Simulation summary

| Formula | Space group | System | experiment | Functional | Result |
|---|---|---|---|---|---|
| Ca₃WInAs₅ | Pm, no. 6 | - | - | r2SCAN | density 5.21 g/cm³; energy above competing phases 141 meV/atom; cohesive energy 3.83 eV/atom; states at Fermi level 0.15 per eV per atom |
| Cr₆Ga₂GeCN₂ | R3̄m, no. 166 | - | - | r2SCAN | density 6.48 g/cm³; energy above competing phases 91 meV/atom; cohesive energy 4.23 eV/atom; states at Fermi level 0.45 per eV per atom |
| BiSnF5 | P21 | - | - | r²SCAN+rVV10 | density 6.50 g/cm³; energy above competing phases 47 meV/atom; cohesive energy 4.02 eV/atom |
| LaHfO | P2₁/m, no. 11 | - | - | r2SCAN | density 9.72 g/cm³; energy above competing phases 36 meV/atom; cohesive energy 6.39 eV/atom; states at Fermi level 0.52 per eV per atom |
| Cs₂SrSnI₆ | Pmn2₁, no. 31 | - | - | r2SCAN | density 4.37 g/cm³; energy above competing phases -1 meV/atom; cohesive energy 2.89 eV/atom |
| rhombohedral FeF₃ | - | - | density = 3.52 g/cm³ (D0_12) | r²SCAN+U+rVV10 | density 3.87 g/cm³ |
| Gd₄O₅ | Pbca, no. 61 | - | - | r2SCAN | density 7.36 g/cm³; energy above competing phases 50 meV/atom; cohesive energy 6.76 eV/atom |
| Ta₂CuB₂ | Immm, no. 71 | - | - | r2SCAN | density 13.20 g/cm³; energy above competing phases 137 meV/atom; cohesive energy 7.01 eV/atom; states at Fermi level 0.26 per eV per atom |
| Ho₂Mn₂Fe₂Ge₂CN | C2/m, no. 12 | - | - | r2SCAN | density 8.36 g/cm³; energy above competing phases 75 meV/atom; states at Fermi level 0.25 per eV per atom |
| Gd3Y13O23 | P1 | - | - | r2SCAN | density 5.48 g/cm³; energy above competing phases 19 meV/atom; cohesive energy 7.12 eV/atom |
| SrCdAlF₇ | Cmce, no. 64 | - | - | r2SCAN | density 4.77 g/cm³; energy above competing phases 9 meV/atom; cohesive energy 4.84 eV/atom |
| B4 ZnO | - | - | density = 5.7 g/cm³ (wurtzite, 300 K), cohesive energy = 3.78 eV per atom (heats of formation) | r2SCAN | density 5.72 g/cm³; cohesive energy 3.79 eV/atom |
| Ba₃P₂F₄ | C222₁, no. 20 | - | - | r2SCAN | density 4.34 g/cm³; energy above competing phases 21 meV/atom; cohesive energy 4.92 eV/atom |
| Sr₂MnOS₃ | Cmc2₁, no. 36 | - | - | r2SCAN | density 3.45 g/cm³; energy above competing phases 360 meV/atom; cohesive energy 4.36 eV/atom |
| BaLaCuF₇ | P1̄, no. 2 | - | - | r2SCAN | density 5.37 g/cm³; cohesive energy 5.21 eV/atom |
| Sr₂Nb₂O₅ | I4/mmm, no. 139 | - | - | r2SCAN | density 5.69 g/cm³; energy above competing phases 45 meV/atom; cohesive energy 6.28 eV/atom; states at Fermi level 0.24 per eV per atom |
| PtHg3 | Cmmm | - | - | r2SCAN | density 14.16 g/cm³; cohesive energy 1.80 eV/atom; states at Fermi level 0.322 per eV per atom |
| LiTaCo₂B₈ | Amm2, no. 38 | - | - | r2SCAN | density 6.68 g/cm³; energy above competing phases 91 meV/atom; cohesive energy 6.01 eV/atom; states at Fermi level 0.28 per eV per atom |
| B1 MnO | - | - | density = 5.37 g/cm³ (manganosite, cubic) | r²SCAN+U | density 5.38 g/cm³ |
| ZrSn₂O₆ | P2₁/c, no. 14 | - | - | r²SCAN+rVV10 | density 6.56 g/cm³; energy above competing phases 32 meV/atom; cohesive energy 5.87 eV/atom |
| In₄Sn₃O₁₂ | P1̄, no. 2 | spin-restricted | In4Sn3O12 (rhombohedral, R-3): density = 7.303 g/cm³ (calculated X-ray density, X-ray diffraction) | r²SCAN+rVV10 | density 7.28 g/cm³; cohesive energy 4.81 eV/atom |
| ScTeI₇ | P6₃/mmc, no. 194 | - | - | r²SCAN+rVV10 | density 4.46 g/cm³; energy above competing phases 180 meV/atom; cohesive energy 2.41 eV/atom; states at Fermi level 0.26 per eV per atom |
| bilayer Ruddlesden-Popper Sr₃Mo₂O₇ | - | - | - | r²SCAN+rVV10 | density 5.84 g/cm³; energy above competing phases 1 meV/atom; cohesive energy 5.91 eV/atom; states at Fermi level 0.35 per eV per atom |
| LaMoN3 | C2/c | - | - | PBEsol | density 5.78 g/cm³; energy above competing phases 52 meV/atom |
| CrNiC | R3̄m, no. 166 | - | - | r2SCAN | density 6.95 g/cm³; energy above competing phases 251 meV/atom; cohesive energy 5.00 eV/atom; states at Fermi level 0.66 per eV per atom |
| LaYGa2O6 | Pmc21 | - | - | r2SCAN | density 6.71 g/cm³; energy above competing phases 37 meV/atom; cohesive energy 6.04 eV/atom |
| AgZn₅C₃ | Pmc2₁, no. 26 | spin-restricted | - | r2SCAN | density 6.54 g/cm³; cohesive energy 3.66 eV/atom; states at Fermi level 0.132 per eV per atom |
| Hf₇Si | C2/m, no. 12 | - | - | r2SCAN | density 12.67 g/cm³; energy above competing phases 53 meV/atom; cohesive energy 6.39 eV/atom; states at Fermi level 0.57 per eV per atom |
| Na₂Mg₃Pb₂ | Ibam, no. 72 | - | - | r2SCAN | density 4.90 g/cm³; energy above competing phases -9 meV/atom; cohesive energy 2.07 eV/atom; states at Fermi level 0.01 per eV per atom |
| Hf₃CdB₄ | P6̄m2, no. 187 | - | - | r2SCAN | density 11.18 g/cm³; energy above competing phases 22 meV/atom; cohesive energy 6.42 eV/atom; states at Fermi level 0.19 per eV per atom |
| Ti₂NbV | Imm2, no. 44 | - | - | r2SCAN | density 5.89 g/cm³; energy above competing phases 52 meV/atom; cohesive energy 5.09 eV/atom; states at Fermi level 1.17 per eV per atom |
| PbTiO₂ | P4/mmm, no. 123 | - | - | r²SCAN+U+rVV10 | density 7.80 g/cm³; energy above competing phases 585 meV/atom; states at Fermi level 0.25 per eV per atom |